{"compound": "Zr(N(CH3)2)3Cp adsorbed on Al-terminated D023-ZrAl3(110)", "method": "rev-vdW-DF2", "shortest bond from adsorbate Zr to surface Al [Å]": 3.31, "shortest bond from adsorbate N to surface Al [Å]": 2.09, "longest Zr-N bond length within the adsorbate [Å]": 2.25, "longest C-N bond length within the adsorbate [Å]": 1.49, "longest Zr-C bond length within the adsorbate [Å]": 2.60, "longest C-C bond length within the adsorbate [Å]": 1.42}